Formula  System  Method  Remark  Fermi level above the amorphous Al2O3 VBM at which charge states 0 and -1 have equal formation energy [eV]
H_i point defect near the interface of a-Al2O3 on a-SiO2  on the a-Al2O3 side, 2.5 Å from interface 2, bonds: 1 O at charge +1, 2 Al at charge -1  HISS  one site in one model; a metastable level in HSE06; the same calculation in HSE06 missed its lab check  2.66